Compound & Symmetry & Case & Functional & Remark & low-field Hall coefficient R$_{0}$ for H ∥ a at T = 295 K [×10⁻¹⁰ m³/C] & Weak-field ordinary Hall constant at 295 K for a c-axis field (positive if hole-like) [×10⁻¹⁰ m³/C] & low-field ordinary Hall constant at 295 K, averaged over field directions (positive if hole-like) [×10⁻¹⁰ m³/C] \\
\hline
Nb$_{3}$Se$_{4}$ & P6$_{3}$/m, no. 176 & r2SCAN-optimized geometry & r²SCAN+SOC + Boltzmann transport with a constant mean free path & the same calculation in r2SCAN missed its lab check; the mean Hall coefficient's sign depends on the scattering that is assumed; so anisotropic that a polycrystal's value can lie far from the mean & -0.624 & -64.2 & -21.8 \\
LaIr$_{2}$As$_{2}$ & P4/nmm, no. 129 & r2SCAN-optimized geometry & r²SCAN+SOC + Boltzmann transport with a constant relaxation time & the same calculation in r2SCAN missed its lab check on Hall coefficients for a constant mean free path & 1.55 & 3.86 & 2.32 \\